{"compound": "CsMnVCl6", "space_group": "P312", "system": "neutral Cu interstitial, 27-atom cell", "method": "optPBE-vdW", "mean density of states in a window of roughly ±0.4 eV centred on EF [states/eV per atom]": 0.459, "spin polarization ratio near the Fermi energy [%]": 92.15, "total spin magnetic moment of the cell [μB]": 22, "maximum site-projected spin moment [μB]": 4.427}
{"compound": "Au2AgZn4", "space_group": "C2/m", "method": "SG4", "mean density of states in a window of roughly ±0.4 eV centred on EF [states/eV per atom]": 0.258}
{"compound": "CaIrO4", "space_group": "P2_1/c", "system": "Pt_Ir, 1 in every 4 substituted", "method": "r2SCAN+D3(BJ)-ATM", "mean density of states in a window of roughly ±0.4 eV centred on EF [states/eV per atom]": 0.430, "spin polarization ratio near the Fermi energy [%]": 44.88, "total spin magnetic moment of the cell [μB]": 3.001, "maximum site-projected spin moment [μB]": 0.955}
{"compound": "Nb3Ru", "space_group": "Pm-3n", "system": "V_Ru (q = 0), 32-atom host supercell", "method": "r2SCAN+SOC", "mean density of states in a window of roughly ±0.4 eV centred on EF [states/eV per atom]": 0.805}
{"compound": "CoAl2", "space_group": "P4/mmm", "system": "Al_Co (q = 0), 24-atom host supercell", "method": "r²SCAN", "mean density of states in a window of roughly ±0.4 eV centred on EF [states/eV per atom]": 0.449}
{"compound": "Ge13C", "space_group": "I-4m2", "system": "Ga_Ge (site 4 of 7), 1 in every 26 substituted", "method": "PBEsol", "mean density of states in a window of roughly ±0.4 eV centred on EF [states/eV per atom]": 0.152}
{"compound": "Pd6CuGa", "space_group": "P4/mmm", "system": "Cu_Pd (q = 0) (site 1 of 2), 32-atom host supercell", "method": "WC", "mean density of states in a window of roughly ±0.4 eV centred on EF [states/eV per atom]": 0.893}
{"compound": "AlB2-type HfB2", "system": "Cr_Hf, doped with 12.5% chromium", "method": "HSE06", "mean density of states in a window of roughly ±0.4 eV centred on EF [states/eV per atom]": 0.130}